Computed values

Within DFT-HSE06, Si on C's site near the interface of SiO2 on 4H-SiC(1-100) (0.2 Å into the amorphous SiO2 from interface 2, at a site bonded to 1 O + 3 Si) (remark: one site in one model; this method missed its lab check) is found to have a disproportionation energy U_eff for 2 D^q → D^(q+1) + D^(q−1), q = -1 of 0.35 eV.
dissociation of adsorbed SiBrI$_2$ into SiI$_2$* and Br* on Si-terminated Mo$_5$Si$_3$(110) was studied in optB88-vdW//rev-vdW-DF2 (remark: not checked against measurements), where its reaction energy E$_{rxn}$, non-interacting separate adsorbates equals -0.87 eV.
Within RPBE ΔSCF on r2SCAN+rVV10 geometries, a surface Al atom (bonded to 9 Al, and to Si of the adsorbate; 0.2 Å above the adsorbate-free surface's top heavy atom) beside reacted SiHCl3 (split into Cl2HSi (on Al) and Cl (on Al)) on Al(111) (clean surface) (θ = 0.91 nm⁻²) (remark: its lab check passed, but had no case like this; other products may be lower) is found to have an Al 2p3/2 core-level binding energy relative to E$_F$ (calibrated against one experimental peak) of 72.59 eV and a binding energy offset of the aluminum 2p3/2 photoemission peak from the substrate's own peak of -0.05 eV.
Within r2SCAN+rVV10, hexafluoroacetylacetone (enol) adsorbed on fluorinated monoclinic ZrO2(-111), with 18.0 F per nm² (not dissociated, surface concentration 0.75E14 cm-2) (remark: the surface is metastable, as it has a lower form; a bond of the surface opens) is found to have a closest bonding distance of adsorbate O to surface Zr of 2.21 angstrom and a smallest H-acceptor separation among adsorbate-donated O-H···F hydrogen bonds of 1.46 angstrom.
Within r2SCAN ΔSCF on r2SCAN+rVV10 geometries, a Ta atom (in C6H20N4Ta; bonded to 4 N, and to O of the surface) of the adsorbed product of the step O-Ta(NMe2)4* + NH3 → O-Ta(NH2)(NMe2)3* + HNMe2 (earlier: Ta(NMe2)5 binds at O-H and loses NMe2 as HNMe2) on (101) face of alpha-cristobalite SiO$_2$ carrying 4.9 hydroxyls per square nanometre as single silanols (θ = 0.61 nm⁻²) (remark: its lab check passed, but had no case like this; its calibration, in a metal, may not carry over; the product may have lower forms; less sure for a transition metal in a compound) is found to have an E$_B$(Ta 4f7/2) (adsorbate-free surface E$_{vac}$ = 0, calibrated to one experimental line) of 30.68 eV.
Cd interstitial migration in titanium aluminum nitride (TiAlN$_2$) (space group I4$_1$/amd) (alloy with ordered site occupancies) was studied in DFT-r2SCAN, where its QTAIM charge of Cd in the ground-state configuration equals 0.90 e, its magnetic moment of Cd in the lowest-energy state equals 0 μB, its relaxation volume Ω$_{rel}$ of the lowest-energy state equals 28.8 Å^3, its shortest Cd-N distance in the lowest-energy state equals 2.07 angstrom, its shortest Cd-Al distance in the lowest-energy state equals 2.25 angstrom and its shortest Cd-Ti distance in the lowest-energy state equals 2.65 angstrom.
An O atom (bonded to 2 Ga and 1 Zn; 2.95 Å from the defect) at an O vacancy (charge 0; the missing O was bonded to 1 In, 1 Ga and 2 Zn; nearest metals Ga at 1.6 Å, Zn at 1.7 Å, In at 2.1 Å, Zn at 2.6 Å and Ga at 3.3 Å) in amorphous oxide with a metal composition of In:Ga:Zn = 1:1:4 was studied in HSE06 on r2SCAN geometries (remark: such values missed their lab check; a learned potential made the glass), where its ¹⁷O C_Q equals 3.81 MHz.
Within r2SCAN-D4/SMD//B3LYP-D4, the reaction in which HF cleaves the Hf–N bond of Hf(OH)$_3$-NHHf(OH)$_3$, a model fragment of an oxidised hafnium nitride surface, in an aqueous medium (plus 3 explicit H2O, etchant conc. 1 M, route beginning with attachment of the incoming group to the metal) (remark: this method missed its lab check; the metal has fewer neighbors than in many solids, so may react far more easily than its film; the metal may hold too few waters; ωB97M-V's barriers on metals are below measured ones; forms with a further bridge, which can be much lower, were left out) is found to have a largest free energy barrier at 25 °C measured from the reactants or any preceding minimum of 57.6 kJ/mol and a log10 of the reaction rate per bond in 1/s from the Eyring equation at 25 °C with 1 M etchant of 2.7.
Within DFT-r2SCAN, Cr diffusion by exchange with a vacancy in intermetallic AuAl$_2$ (space group Fm-3m) (substitutional on the Al site, paired with V_Al) (remark: this method missed its lab check) is found to have an activation energy of diffusion at a fixed vacancy concentration of 1.07 eV.
Within HSE06 on r2SCAN geometries, an O atom (bonded to 3 Ga at 1.83 to 2.11 Å) in amorphous oxide with a metal composition of In:Ga:Zn = 1:4:1 (quenched sample no. 6, free of defects) (remark: such values missed their lab check; a learned potential made the glass) is found to have a ¹⁷O C_Q of 4.24 MHz.
Within ωB97X-D3(BJ), the transition state for gas-phase ligand exchange between B(CH$_2$CH$_3$)$_2$(CH$_3$) and Zn(C$_2$H$_5$)$_2$ to give B(CH$_2$CH$_3$)$_3$ and Zn(C$_2$H$_5$)(CH$_3$) (singlet PES, step 2/2) is found to have a d(Zn–C) for the bond formed by the reaction of 2.03 angstrom and a Zn-C Mayer bond order (bond formed by the reaction) of 0.79.
W in place of Al at the Σ = 3 (112) symmetric tilt grain boundary (tilt axis [1-10]) in L1_2 Al$_3$Sc (A = 1.64 nm² per solute) was studied in DFT-PBEsol (remark: not checked against measurements; the solute relaxes over 1 Å off that site), where its energy of the solute at its most stable segregation site minus that on a substitutional site in bulk Al$_3$Sc equals -0.50 eV.